rhombohedral Sr-Al compound SrAl (space group R3̄m, #166) | DFT-r2SCAN (remark: doubtful) | phonon contribution to the basal-plane electrical resistivity at 300 K 23.04 μΩ cm | phonon-limited resistivity along the c axis at 300 K 67.58 μΩ cm | λ 0.108 | mean free path le of conduction electrons at 300 K 18.12 nm
tetragonal Li-In-Mn-Sn compound LiIn₃Mn₄Sn₄ (space group I4mm, #107) | DFT-r2SCAN | E_form -0.08 eV atom⁻¹
rhombohedral lithium scandium tin oxide LiScSn₂O₆ (space group R3, #146) | DFT-PBEsol | lowest zone-centre optic mode frequency (negative when imaginary) 166.7 1/cm | relative permittivity εr (electronic contribution, averaged over directions) 4.497 | zero-frequency electronic refractive index (directional average) 2.121 | ne − no -0.041
trigonal TlAgGeF₆ (space group P312, #149) | DFT-PBEsol | Voigt–Reuss–Hill shear modulus 5.87 GPa | Young's modulus (Voigt–Reuss–Hill average) 16.37 GPa | elastic stiffness constant C11 50.40 GPa | elastic stiffness constant C12 43.02 GPa | elastic stiffness constant C13 17.10 GPa
rhombohedral Ta-Co-Cu compound Ta₂Co₃Cu (space group R3̄m, #166), +4.5% [0001]/[11̄00] shear strain | DFT-PBEsol (remark: without LO-TO splitting) | maximum zone-center phonon frequency (no LO-TO splitting) 405 1/cm
rhombohedral barium strontium vanadium oxide BaSr₂V₂O₈ (space group R3m, #160) | revTPSS | volume per atom 14.9 A^3/atom
orthorhombic Sr-Cu-Al compound Sr₂Cu₂Al (space group Immm, #71), in the unit cell of Sr₂Zn₂Al | DFT-r2SCAN | density of states within about 0.2 eV of the Fermi energy 0.593 states/eV per atom | ħω_p (directional average) 3.824 eV | product of resistivity and electron mean free path, averaged over directions 19.10 10⁻¹⁶ Ω m²
MgNa2SnSSe3 (space group Cm) | DFT-PBEsol | lowest zone-centre optic mode frequency (negative when imaginary) 48.27 1/cm